SevenNet-0+D3(BJ) (machine-learned potential) gives HfWO5 (space group #31) (uniaxially strained by -1.5% along [100], zero transverse strain) an elastic strain energy of 3.226 meV atom⁻¹ and a uniaxial normal stress (compression negative) of -4.849 GPa.

LDA predicts that LiBi (space group #123) (remark: without LO-TO splitting) has a highest optical phonon frequency at Γ of 269 cm^-1.

r²SCAN gives Ti2PtPdSi2 (space group #31) (under uniaxial strain of -2.4% in the [001] direction) a volume of 15 Å³/atom.

PBE gives LiCuS (space group #194) (+3% isotropic strain within the (0001) plane) an ε⊥ (normal to the (0001) plane) of -2.901 %.